Calculated properties

TaWMoAl (space group Pmmm) | DFT-r2SCAN | shear modulus 123 GPa | Young's modulus (Y) 313 GPa
KNb₁₃O₃₃ (space group Pmmm) | DFT-PBEsol | ΔEf -2.68 eV/atom